Calculated properties

TaH (Cccm) by r²SCAN → wavenumber of the softest optical phonon 117 cm⁻¹, maximum phonon frequency ω_max at the Gamma point (no NAC) 1518 cm⁻¹, local-mode frequency of hydrogen with the rest of the lattice clamped 1353 cm⁻¹
hexagonal KO9W3 (#191) by r²SCAN → formation enthalpy -2.4 eV atom⁻¹
MgB2C2 (P-3m1) by r²SCAN → V/N 7 Å³ per atom
yttrium orthoarsenate (YAsO4) (#141), temperature: 300, grain: 20 by Boltzmann equation in PET-MAD, on a structure that the potential relaxed and DFT didn't → average lattice thermal conductivity at 300 K from the Boltzmann transport equation with a machine-learned potential 13.97 W/mK, BTE-calculated κ_latt in the direction of easiest heat flow at 300 K (ML interatomic potential) 20.10 W/mK, lattice contribution to the thermal conductivity at 300 K, minimized over direction (Boltzmann equation, ML interatomic potential) 10.91 W/mK, κ_L anisotropy (max/min) at 300 K from the phonon BTE with an ML potential 1.84, directionally averaged lattice thermal conductivity κ_L of the isotopically pure crystal at 300 K from the phonon BTE with an ML potential 14.00 W/mK, mean relative phonon linewidth at 300 K (BTE, machine-learning potential) 1.1 %
Tl2Ge2Te3 (R-3m) by r²SCAN+rVV10 → formation enthalpy -0.1 eV atom⁻¹
MoZn9 (#166) by r²SCAN → formation enthalpy 0.0 eV atom⁻¹
Sr2Zn3 (#71), wavelength: 555, thickness: 10 by PBEsol, for the best-conducting or the mean polarisation (remark: above a zero of ε1 at 2.66 eV that is too damped to count) → energy of the first plasmon for the polarisation of highest conductivity or averaged over polarisations 9.81 eV
BrN3Pb (#62) by HSE06 → calculated E_g 3.5 eV
ordered ScHf0.5Zr0.5Sb (#115) by r²SCAN → ρ 7.25 g/cm^3, energy relative to competing phases 17 meV/atom, cohesive energy per atom 5.00 eV atom⁻¹, D(E_F) 0.86 per eV per atom
InNaTe3Zn (#4), temperature: 300 by r²SCAN → r2SCAN-BTE phonon thermal conductivity at 300 K, maximised over all directions 1.02 W/mK, isotropic average of the lattice thermal conductivity tensor at 300 K without isotopic disorder (phonon Boltzmann equation, r2SCAN meta-GGA) 0.98 W/mK, proportion of heat-carrying phonon scattering due to four-phonon interactions in an r2SCAN BTE calculation at 300 K 22 %, MFP below which phonons contribute 50% of κ_lat at 300 K (r²SCAN, BTE) 24.3 nm
CaH6Pt (#216) by r²SCAN+rVV10 → ρ 4.57 g/cm^3, energy relative to competing phases -18 meV/atom, cohesive energy per atom 3.26 eV atom⁻¹
In2Se2S (R3m) by r²SCAN → effective hole mass m_h* along the direction of largest mass 7.47 m_e, valence-band DOS effective mass 5.03 m_e, VB1–VB2 splitting at the VBM 0.28 eV, minimum energy spacing between the highest and second-highest valence bands near the band edge 0.00 eV
Cd2P2Sr (#164) by r²SCAN → mean effective mass m* of the heavier charge carrier 0.43 m_e
γ-Ge3N4 (Fd-3m) by r²SCAN → total (electronic + ionic) dielectric constant 15 [expt.: Ge3N4 (phase not stated): static permittivity 6.5 (film)]
ordered Cs0.5Li0.5Cl (#129) by r²SCAN+rVV10 → lowest optical phonon frequency at Γ 34 cm⁻¹, highest optical phonon frequency for q → 0 including the nonanalytic term 416 cm⁻¹, average frequency of the IR-active modes 111 cm⁻¹
F11SmZr2 (#72) by r²SCAN → V/N 15 Å³ per atom
sodium tetrachloroiodate (NaICl4) (#12) by r²SCAN (remark: without LO-TO splitting) → highest optical phonon frequency at Γ 284 cm⁻¹
CaGaP (P4/nmm) by the learned potential PET-MAD, at its own relaxed structure and not DFT's → volume after relaxation with a machine learning potential 23.40 Å³ per atom, E_f (MLIP energies, MLIP-relaxed geometries) -0.807 eV atom⁻¹, MLIP energy above competing phases (MLIP-relaxed structures) 157 meV/atom
strontium hydride chloride (SrHCl) (#129) by optB86b-vdW → formation enthalpy -1.8 eV atom⁻¹
CTi7 (#160) by phonons alone in PBEsol, at 300 K → electron mean free path λ (300 K) 2.6 nm
CaF6NaSc (#143) by r²SCAN → formation enthalpy -4.0 eV atom⁻¹
zinc succinate (ZnH4C4O4) (#5) by r²SCAN → ρ 2.21 g/cm^3, energy relative to competing phases 102 meV/atom, cohesive energy per atom 4.86 eV atom⁻¹
N12Rb2Zn (#29) by r²SCAN → V/N 17 Å³ per atom
Ru2TaTi (#225) by PBEsol → electron-phonon-coupling-weighted log-average phonon energy 16.3 meV, defect-free London length λ_L 53 nm, ξ_0 (clean limit) 41 nm, spread of SC gap Δ(k) over the FS 56 %, twice the first moment of the Eliashberg function α²F(ω) 270 meV²